Simulation summary

| formula | case | method | substitution energy [eV] |
|---|---|---|---|
| Ti$_2$CSi MAX phase | bismuth-on-silicon substitution, 1-in-8 replacement | r²SCAN+rVV10 | 1.38 |